According to RPBE on r2SCAN+rVV10 geometries, Al on free-standing graphene with an O_4 divacancy (O substituting rim carbons) (remark: the same calculation in r2SCAN+rVV10 missed its lab check) has a binding energy (at its deepest site, against the free atom, positive if bound) of 1.16 eV, an energy relative to the free atom (at the transition state for passing through) of 0.33 eV, an energy relative to an adatom on the pristine sheet (at its deepest site) of -0.51 eV and an energy relative to an adatom on the pristine sheet (at the transition state for passing through) of 0.98 eV.

According to HSE06+rVV10 on r2SCAN+rVV10 geometries, single Bi atom on free-standing monolayer 1H-MoS2 with a V_MoS3 vacancy complex (one Mo and three neighbouring S, cut from the upper face) (remark: the same calculation in r2SCAN+rVV10 missed its lab check) has a binding energy (at its deepest site, against the free atom, positive if bound) of 2.84 eV, an energy relative to the free atom (at the transition state for passing through) of -1.17 eV, an energy relative to an adatom on the pristine sheet (at its deepest site) of -2.47 eV and an energy relative to an adatom on the pristine sheet (at the transition state for passing through) of -0.80 eV.

According to r²SCAN, interstitial O paired with F sitting off-centre in the Mo vacancy in Mo (Im-3m) (108-atom host supercell, solutes separated by 2.58 Å, no host atom adjacent to both, 4 molybdenum atoms around F and 5 around O) (remark: not checked against measurements; may include binding to the vacancy beside F; the interaction reaches far, so further shells and periodic images may matter) has a binding energy (positive if they attract) of 1.341 eV.

At the RPBE on rescaled r2SCAN geometries level, the Al-O pair (Al on Si's site and O off-centre on a vacant Ni site) in NiSi (Pnma) (MnP type structure, 96-site supercell, 4.46 Å apart, on lattice sites 3.75 Å apart, sharing no host neighbours, O beside 3 Si) (remark: not checked against measurements; may include binding to the vacancy beside O) shows a binding energy (positive if they attract) of 0.063 eV.